Simulation summary

Hf2NbC3 [I4/mmm] was studied in PET-OMAD-S (machine-learned potential), where its polycrystalline shear modulus in the Voigt-Reuss-Hill approximation equals 165.2 GPa, its aggregate Young's modulus Y (VRH) equals 405.4 GPa, its elastic modulus C11 equals 457.8 GPa, its elastic modulus C12 equals 192.2 GPa, its elastic modulus C13 equals 90.85 GPa and its elastic modulus C33 equals 561.1 GPa.
Within DD-r²SCANH, rhombohedral LaLuGa2O6 [R32, rhombohedral] is found to have a calculated energy band gap of 6.57 eV.
Within MACE-MPA-0 (machine-learned potential), substitutional strontium on the yttrium site in trigonal Y2HfP3 [P-3m1, trigonal] (1 in 8) is found to have a ΔE_sub of 1.51 eV.
the orthorhombic Sn3Si6C (0 1 0) surface [Imm2, orthorhombic] (3.9 Å film) was studied in HSE06, where its EA equals 4.66 eV.
The (110) surface of Pb3SnS2Se2 [P4/mmm] (6.0 Å film) was studied in PBEsol, where its EA equals 2.99 eV.
Within rev-vdW-DF2, hexagonal Hf3Pt2Ag3 [P-62m, hexagonal] is found to have a calculated energy band gap of 0.00 eV.
A neutral thallium vacancy in monoclinic RbTlS5 [Cm, monoclinic] (28-atom cell, from the pure elements) was studied in r2SCAN, where its E_form equals 1.56 eV.
the tetragonal TaMnPt2 (1 0 0) surface [I4/mmm, tetragonal] (3.9 Å film) was studied in HSE03 (remark: doubtful), where its DOS within ~0.2 eV of EF equals 0.412 states/eV per atom.
Within r2SCAN, substitutional manganese on the copper site in hexagonal TiCu3 [P63/mmc, hexagonal] (1 in 18) is found to have a ΔE_sub of 0.08 eV.
Within r²SCAN+rVV10, orthorhombic ordered Mg0.5Cd0.5S [Pmc21, orthorhombic] is found to have an E_form of -1.27 eV/atom.
A neutral chromium-on-tungsten antisite defect in tetragonal WCr2PtN [P4/mmm, tetragonal] (40-atom cell) was studied in r2SCAN, where its DOS within ~0.4 eV of EF equals 0.673 states/eV per atom, its spin polarization near EF equals -0.06 %, its net μ_spin per cell equals 2.552 μ_B and its largest on-site spin moment equals 2.587 μ_B.
Within PBEsol, the (100) surface of NiNbGe2 [P4/nmm] (11.0 Å film) is found to have a mean nearest-neighbour distance of 2.474 angstrom, a film thickness measured between the outermost atomic centers of 9.336 angstrom and a smallest interatomic separation of 2.282 angstrom.